{"formula": "intact O2 molecule in the interstitial space of amorphous In–Ga–Zn oxide (In/Ga/Zn = 1/4/1)", "xc": "HSE06", "remark": "a learned potential made the glass; not checked against measurements, and a related check on crystals missed", "standard deviation across sites adjacent to voids of the effective correlation energy U [eV]": 0.47}
{"formula": "single O2 molecule in an interstitial position in amorphous 2:1 Ga-Zn oxide", "xc": "HSE06 (relaxed in HSE06)", "remark": "a learned potential made the glass; not checked against measurements, and a related check on crystals missed", "standard deviation across sites adjacent to voids of the effective correlation energy U [eV]": 0.45}